## pyrite-type GeO2, neutral germanium vacancy defect, 24-atom simulation cell, O-rich chemical potentials
SevenNet-0 (machine-learned potential) results
defect formation energy: 5.21 eV

## α′-Ag3In (space group Pm-3m), neutral O interstitial, 32-atom cell, In-rich
PBE results
defect formation energy: -0.60 eV

## HfTiO4 (space group P21), neutral O vacancy (site 3 of 4), 24-atom cell, from the pure elements
PBE results
defect formation energy: 5.43 eV

## MgVPBr (space group P4/mmm), neutral V-on-Mg antisite, 32-atom cell, from the pure elements
PET-OMat-S (machine-learned potential) results
defect formation energy: 1.22 eV

## TaSnS2Se2 (space group Pm), neutral sulfur on the selenium site (next to 2 Sn and 1 Ta), 24-atom supercell, referenced to the pure elements
r2SCAN+SOC results
remark: doubtful: it includes the strain energy of another functional's geometry
defect formation energy: -0.31 eV

## Cd4S3Se (space group P3m1), neutral Cu interstitial, 32-atom cell, from the pure elements
LAK results
remark: doubtful: it includes the strain energy of another functional's geometry
defect formation energy: 2.35 eV

## cubic Laves phase ZrNi2, neutral zirconium vacancy defect, 24-atom simulation cell, Ni-rich chemical potentials
PBE results
defect formation energy: -0.75 eV

## Al4TeSeS2, neutral sulfur vacancy defect (site 2 of 2) in a sheet, 32-atom supercell, referenced to the pure elements
LAK results
remark: doubtful: it includes the strain energy of another functional's geometry
defect formation energy: 3.43 eV

## Nb3S4 (space group P63/m), neutral sulfur vacancy defect (6-fold site), 28-atom simulation cell, Nb-rich chemical potentials
PBEsol results
remark: doubtful: it includes the strain energy of another functional's geometry
defect formation energy: 1.32 eV

## Re2AlB2 (space group Cmmm), neutral boron vacancy defect, 25-atom supercell, referenced to the pure elements
LDA results
defect formation energy: -0.77 eV

## TiPt3 (space group Cmmm), neutral platinum vacancy defect (site 2 of 2), (110) biaxial strain ε = -0.5%, 32-atom cell, Pt-rich limit
PBEsol results
defect formation energy: 2.08 eV

## ordered Sn0.2Si0.8C (space group R3m), neutral silicon on the tin site, 40-atom supercell, referenced to the pure elements
PBEsol results
remark: doubtful: it includes the strain energy of another functional's geometry
defect formation energy: -3.32 eV

## ordered Hf0.5Zr0.5N (space group R-3m), neutral nitrogen vacancy defect, 28-atom supercell, referenced to the pure elements
r2SCAN results
defect formation energy: 3.72 eV

## ordered Ga0.5Al0.5N (space group P3m1), neutral gallium vacancy defect (site 1 of 2), 32-atom supercell, referenced to the pure elements
PBEsol results
defect formation energy: 7.53 eV

## double perovskite Cs2AgSbCl6 (space group Fm-3m), neutral native cesium interstitial, 30-atom supercell, referenced to the pure elements
PET-MAD-S 1.6 (machine-learned potential) results
defect formation energy: -0.22 eV

## ordered Ge1.5Si1.5N4 (space group P-6), neutral silicon on the germanium site, 28-atom supercell, referenced to the pure elements
PBEsol results
defect formation energy: -2.45 eV

## ScAu2InO4 (space group P-3m1), neutral oxygen vacancy defect (next to 1 Au and 3 Sc), 32-atom supercell, referenced to the pure elements
PBEsol results
defect formation energy: 4.05 eV

## Nb5C2N3 (space group Cm), neutral Nb vacancy (site 5 of 5), 30-atom cell, from the pure elements
r2SCAN results
defect formation energy: 3.92 eV

## CuAl7 (space group C2/m), neutral copper on the aluminum site (site 2 of 4), 32-atom simulation cell, Al-rich chemical potentials
SevenNet-l3i5 (machine-learned potential) results
defect formation energy: -0.20 eV

## HfO2 (space group Pca21), neutral lithium in an interstitial position, 24-atom simulation cell, Hf-rich chemical potentials
TPSS results
remark: doubtful: it includes the strain energy of another functional's geometry
defect formation energy: 2.15 eV

## Sc2AlN3 (space group Immm), neutral aluminum on the scandium site, 30-atom supercell, referenced to the pure elements
PET-OMat-S (machine-learned potential) results
defect formation energy: 1.66 eV

## BaSrTi2O6 (space group I4mm), neutral O vacancy (6-fold site), 40-atom cell, from the pure elements
TPSS results
remark: doubtful: it includes the strain energy of another functional's geometry
defect formation energy: 5.13 eV

## Zr2CuSe4 (space group I41/amd), neutral Zr vacancy, 28-atom cell, from the pure elements
vdW-DF-cx results
remark: doubtful: it includes the strain energy of another functional's geometry
defect formation energy: 3.44 eV

## Bi2Sb2Se3Te3 (space group Cm), neutral Te vacancy (site 3 of 3), 30-atom cell, from the pure elements
rev-vdW-DF2 results
remark: doubtful: it includes the strain energy of another functional's geometry
defect formation energy: 1.45 eV